[DFT (PBEsol)] cubic perovskite sodium niobium oxide, 2 GPa: lowest zone-center optical phonon frequency (negative if imaginary) = -163.7 1/cm
[RPA@r2SCAN] RuV [Imma]: ΔHf = -0.2 eV atom⁻¹